Simulation summary

Calculations on the third intermediate in the aqueous cleavage of the Zr-O bond of Zr(OH)3-OSi(OH)3 (a cluster model of a silicate of Zr) by H2O2 (keeping its O-O bond) (3 further explicit waters, etchant at 1 mol/L, a path on which the metal first binds the new group; at this point: with the bond whole and a new group other than water on the metal) with ωB97M-V/SMD//B3LYP-D4 yield a Wiberg bond index (WBI) for the Zr-O bond to the departing group of 0.19, an IAO charge on the central Zr atom of 1.71 e and an IAO charge q(O) of the leaving atom of -0.88 e.

With ωB97M-V/SMD//B3LYP-D4, we obtain for the first reaction intermediate formed when H3PO4 breaks the Zr-O bond of ZrF3-OZr(OH)3 (a model cluster for ZrO2) in water (3 further explicit waters, etchant at 1 mol/L, a path on which the metal first binds the new group; at this point: with the bond whole and a new group other than water on the metal) a Wiberg bond index (WBI) for the Zr-O bond to the departing group of 0.89, an IAO charge on the central Zr atom of 1.81 e and an IAO charge q(O) of the leaving atom of -0.79 e.

With ωB97M-V/SMD//B3LYP-D4, we obtain for the transition state in the aqueous cleavage of the Zr-O bond of Zr(OH)2F-OZr(OH)3 (a cluster model of ZrO2) by water (3 further explicit waters, in pure water, hydrolysis; at this point: Zr-O breaks) a Wiberg bond index (WBI) for the Zr-O bond to the departing group of 0.05, an IAO charge on the central Zr atom of 1.86 e and an IAO charge q(O) of the leaving atom of -0.84 e.

Calculations on the fourth transition state in the aqueous cleavage of the Zr-O bond of Zr(OH)3-OSi(OH)3 (a cluster model of a silicate of Zr) by HF2⁻ (3 further explicit waters, etchant at 1 mol/L, a path on which the metal first binds the new group; at this point: Zr-O breaks) with ωB97M-V/SMD//B3LYP-D4 yield a Wiberg bond index (WBI) for the Zr-O bond to the departing group of 0.06, an IAO charge on the central Zr atom of 1.83 e and an IAO charge q(O) of the leaving atom of -0.90 e.